SiF3CH3_ad → CH3_ad + SiF3_ad on NiSi(010) (Ni/Si-term., b < a < c) | RPBE//rev-vdW-DF2 (remark: not checked against measurements) | reaction energy (each species adsorbed separately): -0.29 eV
amorphous Si2N2O with 1.7 NH2, 3.4 OH and 3.4 NH per nm², recoil ejection of H from the surface, kick along the outward normal to the H atom, which has 1 H-N bond to the surface and is outermost, 1.18 nm² cell at 0 K | RPBE on r2SCAN geometries (remark: not checked against measurements; a learned potential made the glass) | frozen-atom removal energy (to take neutral H far away with every atom frozen): 4.95 eV
aqueous [Hg(C5H7O2)(OH)], linear, singlet, ligand bound by 1 C; ligand, in any protonation state: acetylacetonate | ωB97M-V/SMD//B3LYP-D4 with no outer waters | intrinsic atomic orbital charge on Hg: 1.25 e | intrinsic atomic orbital charge on the acetylacetonate ligand: -0.57 e | intrinsic atomic orbital charge on the hydroxide ligand: -0.69 e | intrinsic atomic orbital charge on the most positive H: 0.393 e
beta-trisilicon tetranitride in P63/m, vacancy–hafnium complex (V_N–Hf_Si), at the N site with 3 Si neighbors (average distance 1.73 Å), spin moment 0 μB in the +3 charge state and 1 μB in the +2 charge state, with the +2 charge state in a metastable structure | HISS (remark: one charge is never the lowest (negative U); such values missed their lab check) | vertical emission energy if radiative (electron capture at charge +3): 4.12 eV | vertical photoionization energy (hole release from charge +3): 2.50 eV
aqueous oxidation of the Ge-Ge bond of GeH-Ge at a corner of a ten-atom cage cut from germanium and capped with H, as on a (111) face (a cluster model of germanium) by HO2⁻, +3 explicit H2O, 1 M etchant, 1-step oxidation, alternative to the lowest route found | ωB97M-V/SMD//B3LYP-D4 (remark: this method missed its lab check; probably too high, as this functional overestimates saddles with a long O-O bond; ωB97M-V's barriers for Ge and SiGe are far above those from measured etch rates) | Gibbs energy barrier at 25 °C (largest rise from the reactants or any minimum reached first): 123.7 kJ/mol
InP in F-43m, As on In's site at the In core of the 30° Shockley partial, Burgers vector 1/6⟨112⟩, line along ⟨110⟩, glide plane (111), core structure: glide set, with its core atoms paired along the line, one defect per 16.7 Å of line | dielectric-dependent r2SCAN hybrid on r2SCAN geometries (remark: the same calculation in r2SCAN missed its lab check in Si; includes the potential of a charged line, which depends on the cell) | binding energy to the dislocation (positive if they attract, Fermi level 65% of the way up the gap, charge +2 at the core and +1 in the bulk): 1.67 eV
initially bare amorphous InGaZnO4, then modified (added HCl: 12.0 per nm²), recoil ejection of Ga(OH2) from the surface, kick along the outward normal to the group Ga(OH2) as a whole, which has 4 Ga-O bonds to the surface and whose Ga lies 6.90 Å below the highest atom, 1.16 nm² cell at 0 K, one trajectory after a recoil of 20.41 eV, the departing fragment being the kicked atoms with any ligands that hung on them, less any that have broken away | r2SCAN molecular dynamics (remark: may be off, as the trajectory didn't conserve energy well; a learned potential made the glass) | rise of the departing fragment (at 194.66 fs): 6.50 Å | rise of the departing fragment (at 209.63 fs): 7.00 Å | rise of the departing fragment (at 227.03 fs): 7.52 Å | rise of the departing fragment (at 244.05 fs): 8.01 Å | rise of the departing fragment (at 261.06 fs): 8.56 Å
zinc monoxide, vacancy–indium complex (V_Zn–In_Zn), net magnetization 1 μB (q = 0), 0 μB (q = -1) | HSE06 + one-dimensional multiphonon theory (remark: such values missed their lab check badly, and real capture can be far faster) | direct multiphonon capture cross-section at 300 K (electron capture at charge 0): 1.2e-18 cm² | direct multiphonon capture cross-section at 150 K (electron capture at charge 0): 2.8e-19 cm² | direct multiphonon capture cross-section at 450 K (electron capture at charge 0): 3.1e-18 cm² | direct multiphonon capture coefficient at 300 K (electron capture at charge 0): 2.7e-11 cm³/s | activation energy of the capture cross-section near 300 K (electron capture at charge 0): 0.06 eV
antipolar o-Hf0.5Zr0.5O2 (100) film (Pbca, freestanding, 6 cation layers thick), bare slab biaxially strained by -1.5%, Hf and Zr on alternating cation planes, indices based on a 10.0 × 5.2 × 5.1 Å unit cell | r2SCAN on r2SCAN+rVV10 geometries (remark: not checked against measurements; it may have no barrier to the lower form; only metastable) | surface energy (mean of both faces, relative to the equally strained crystal): 2.03 J/m2 | energy relative to the bulk monoclinic (P21/c) phase without strain: 611.6 meV per cation | magnitude of the difference between its faces' vacuum levels: 0.40 eV
elemental silicon, oxygen–tellurium complex (O_i–Te_Si), charge +1, spin 1/2, about Cs symmetry, nucleus: O with 2 Si at 1.60 to 1.63 Å, part of the defect, 4.02 Å from the atom with the most spin | r2SCAN on HSE06 geometries (remark: probably depends on the cell's size; in a test radical the isotropic part was over 25% off the all-electron value) | isotropic ¹⁷O hyperfine coupling a: -0.01 MHz | axial ¹⁷O hyperfine coupling b (A∥ = a + 2b): -0.64 MHz
In-Ga-Zn oxide (amorphous, 4:2:3 metal atomic ratio), O atom (bonded to 2 In and 1 Ga; 2.55 Å from the defect) at an O vacancy holding one H (charge -1; as H on metal; the missing O was bonded to 2 In and 1 Ga; nearest metals In at 1.8 Å, In at 1.8 Å, Ga at 2.1 Å, In at 3.1 Å and Ga at 3.2 Å) | DFT (r2SCAN) (remark: not checked against measurements; a learned potential made the glass; it may ionize in a larger cell; metals trap two of the electrons, and in HSE06 such forms are almost never as stable as charge +1; without the cell's charged background, about 0.2 eV higher per unit of positive charge; with the core hole its sign may differ) | initial-state O 1s binding-energy shift (relative to its element's mean in the defect-free film): -0.44 eV | initial-state O 1s binding-energy shift (relative to the same atom without the defect): 0.06 eV
Mo atom inserted into amorphous MgSiO3, lowest-energy site per supercell, averaged over supercells | DFT (r2SCAN) (remark: not checked against measurements; a learned potential made the glass) | transition level above valence band (+4/+3): 0.45 eV | transition level above valence band (+3/+1): 2.29 eV | transition level above valence band (+1/0): 3.26 eV
c-boron nitride, gold interstitial (Au_i) | G0W0 from r2SCAN + r2SCAN relaxation energies (remark: a lower state may be missing; not converged with the cell's size; spin-orbit coupling matters here, and is left out; less sure for a partly filled d or f shell; the host's gap may be too narrow; the guest may have taken a host atom's site; not checked against measurements) | transition level above valence band (+1/-1): 3.35 eV
gas-phase dissociative electron attachment e⁻ + LaCl2(OtBu) → LaCl2 + OtBu⁻ | PBE0-D3(BJ)//ωB97X-D3(BJ) (remark: not checked against measurements) | thermochemical threshold energy at 0 K: 3.24 eV
nickel disilicide in Fm-3m | DFT (r2SCAN) | mean Bader charge of Ni: -1.01 e | mean Bader charge of Si: 0.51 e
gallium and phosphorus co-doped Hf0.5Zr0.5O2, antipolar orthorhombic phase (Pbca), at 6.25% and 6.25% of cation sites, respectively, zero pressure, one Hf14Zr14Ga2P2O64 SQS | r2SCAN+rVV10 | volume per cation site: 33.05 Å³
bare TiN(100) surface, surface Ti atom (bonded to 5 N, and to S of the adsorbate; 0.1 Å below the adsorbate-free surface's top heavy atom) beside intact adsorbed SO2, areal coverage of 0.86 per square nanometer | PBEsol ΔSCF on r2SCAN+rVV10 geometries (remark: its lab check passed, but had no case like this; its calibration, in a metal, may not carry over) | core-level Ti 2p3/2 binding energy (from the Fermi level, calibrated to one measured line): 454.74 eV
reaction Ru(Me-amd)2(CO)2* → Ru(Me-amd)2(CO)* + CO* on Ru(10-15) precovered with 5.9 NH per nm², 1.69 nm² cell, Me-amd: N,N'-dimethylacetamidinate | RPBE//rev-vdW-DF2 (remark: the layer rearranges into a higher form than its reference, and a lower one may exist; the search may have missed a lower arrangement of the layer) | energy of the transition state less that on the clean surface, both relative to the gas: 3.05 eV
m-zirconium(IV) oxide, titanium–scandium complex (Ti_Zr–Sc_Zr), charge 0, spin 1/2, about C1 symmetry, nucleus: Zr with 7 O at 2.06 to 2.26 Å, 2.26 Å from the atom with the most spin | PBEsol on HSE06 geometries (remark: a lower, rearranged state exists; the isotropic part is numerically unsure by about 3 MHz; the isotropic part lacks core polarization) | isotropic ⁹¹Zr hyperfine coupling a: 7.27 MHz
CH2CHCCH* on TiSi2(131) (C54 phase, Si/Ti termination, cell with a < b < c) | RPBE//rev-vdW-DF2 (remark: the same calculation in rev-vdW-DF2 missed its lab check) | adsorption energy (negative if bound): -2.25 eV | formation energy (against CH4(g) and H2(g)): 4.87 eV
Zr diffusion along the Σ13 (320)[001] symmetric tilt grain boundary in fcc Cu | RPBE (remark: the same calculation in r2SCAN missed its lab check; may depend on the cell's width) | migration barrier of the Zr interstitial or interstitialcy (along [2-30]): 1.94 eV
gaseous Cu(CH3CH2O) | ωB97X-D3(BJ) | dipole moment: 4.18 D
aluminium nitride, zirconium–silicon complex (Zr_Al–Si_Al), charge 0, spin 1, about C1 symmetry, nucleus: Al with 4 N at 1.84 to 1.90 Å, 3.22 Å from the atom with the most spin | hybrid DFT (HSE06) | quadrupole coupling eQVzz/h of ²⁷Al: -2.99 MHz | field-gradient asymmetry η: 0.80 | net spin on the atom (in its Voronoi cell): 0.015 electrons | net s spin on the atom (in its PAW sphere): 0.002 electrons | net p spin on the atom (in its PAW sphere): 0.004 electrons | net d spin on the atom (in its PAW sphere): 0.001 electrons
hydrogenated a-SiC containing 42 atom % H (Si40C44H60 supercell), reaction Si-CH3 + HBr → Si-Br + CH4 of one molecule with one Si-CH3 bond, at a representative 1.89 Å Si–C bond, with the attacked Si coordinated by 4 C, and the leaving C by 3 H and 1 Si at 111°, 111° and 112° to that bond | PBE0-D3(BJ) on r2SCAN+rVV10 geometries (remark: barely checked against measurements; the glass is a bond-switching model; probably about 0.2 eV too low, to judge by coupled cluster on molecules) | transition-state energy (relative to the free gas and the empty glass): 1.40 eV | activation barrier (from the molecule's lowest state beside the bond): 0.74 eV
InAl3P4 in P-43m, interstitial Pd, an ordered alloy | DD-RSH-CAM (remark: a lower state may be missing; this method missed its lab check on levels) | zero phonon line (electron capture at charge +1): 2.30 eV | relaxation energy (electron capture at charge +1): 0.26 eV | mean phonon energy (electron capture at charge +1): 33 meV | lower bound on the Huang Rhys factor (electron capture at charge +1): 7.8 | classical barrier to nonradiative capture (electron capture at charge +1): 4.05 eV | emission peak if radiative (electron capture at charge +1): 2.04 eV
one Al atom adsorbed on the Rh(111) slab with an applied equibiaxial tensile strain of 3% | DFT-PBEsol (remark: not checked against measurements) | hopping diffusion barrier in the easiest direction: 0.247 eV
TaCl5 adsorbed on aminated monoclinic HfO2(001), with 3.8 bridging NH2 and 3.8 bridging OH per nm², coverage 0.95 per nm², intact | r2SCAN+rVV10 (remark: not checked against measurements; partly dissociated, with a bond stretched by over 18%; the surface is metastable, as it has a lower form) | adsorption energy (negative if bound): -1.97 eV
In-Ga-Zn oxide (amorphous, 4:1:1 metal atomic ratio), In atom (with a share of the trapped electrons; neighbours O at 2.08, 2.18 and 2.32 Å; H at 2.19 Å; nearest metal In at 2.90 Å; 1.64 Å from the defect) at an O vacancy holding one H (charge -1; as H on metal; the missing O was bonded to 4 In; nearest metals In at 1.6 Å, In at 2.0 Å, In at 2.3 Å, In at 2.7 Å and In at 3.8 Å) | DFT (r2SCAN) (remark: a learned potential made the glass; it may ionize in a larger cell; metals trap two of the electrons, and in HSE06 such forms are almost never as stable as charge +1) | gain of s electrons in the atom's sphere (relative to the same atom without the defect): 0.15
Janus 2H WSSe monolayer (no substrate) with substitutional Cr_W | dielectric-dependent range-separated hybrid r2SCAN (remark: such values missed their lab check) | transition level above valence band (0/-1): 2.01 eV | transition level below conduction band (0/-1): 0.76 eV | transition level relative to the vacuum level (0/-1): -4.11 eV | transition level above valence band (-1/-2): 3.00 eV | transition level below conduction band (-1/-2): -0.24 eV | transition level relative to the vacuum level (-1/-2): -3.11 eV
free-standing monolayer 1H-MoS2 with a vacancy of one Mo and all its six S neighbours, in a periodic sheet of 74 atoms | HSE06-D3(BJ) on r2SCAN+rVV10 geometries | net spin moment: 6 μB | size of the largest atomic moment that opposes the main one (in its PAW sphere): 0.21 μB | size of the largest atomic moment (in its PAW sphere): 1.12 μB | theoretical gap between the filled and empty levels at Γ: 0.69 eV
pre-reactive complex for gas-phase ligand exchange between HfH3(CH3O) and AlH3 to form HfH4 and AlH2(CH3O), total electron spin 0 | ωB97X-D3(BJ) | Hf-O distance (bond that the reaction breaks): 1.89 Å | Hf-O Mayer bond order (bond that the reaction breaks): 1.14 | Al-H distance (bond that the reaction breaks): 1.67 Å | Al-H Mayer bond order (bond that the reaction breaks): 0.61 | Hf-H distance (bond that the reaction forms): 2.11 Å | Hf-H Mayer bond order (bond that the reaction forms): 0.34
amorphous SiO2 with 4.1 OH per nm², etch step (*O)SiF3 + HF(g) + NH3(g) → *OH + NH3(g) + SiF4(g) (HF breaking the last Si-O back bond, with NH3 as the proton's relay; once the site has reacted with 2 HF), at a site where one Si atom starts bonded to F at 1.57, F at 1.57, F at 1.57, O at 1.59 Å, 1.45 nm² cell | ωB97M-V//r2SCAN+rVV10 (remark: r2SCAN+rVV10 missed its lab check on barriers; a higher saddle may lie on the way; a lower path may exist; a structure isn't fully relaxed; one patch of a glass that a learned potential made; one site of one small amorphous model; the saddle covers only a later part of the step; the saddle may be that of another motion; the surface is metastable, as it has a lower form) | transition-state energy (relative to the separated reactants): -0.78 eV